[PBEsol ΔSCF on r²SCAN+rVV10 geometries] bare Mo(110), surface Mo atom (bonded to 10 Mo, and to I of the adsorbate; level with the adsorbate-free surface's top heavy atom; one of 3 alike) beside reacted HI (split into I (on Mo) and H (on Mo)), coverage 0.89 per nm² (remark: its lab check passed, but had no case like this; other products may be lower): core-level Mo 3d5/2 binding energy (from the Fermi level, calibrated to one measured line) = 227.67 eV, core-level Mo 3d5/2 binding-energy shift (relative to the substrate's own line) = -0.23 eV